Simulation summary

c-indium oxide, Ga substitutional on In next to a C substitutional on O, charge +3, spin 1/2, on the In site with 6 O at a mean 2.19 Å, about C1 symmetry, nucleus: In with 5 O at 2.08 to 2.29 Å, 6.24 Å from the atom with the most spin by DD-PBE0 on HSE06 geometries (remark: probably depends on the cell's size) => indium-115 quadrupole coupling constant eQV_zz/h 219 MHz, spin density integrated over the atom's Voronoi cell 0.012 electrons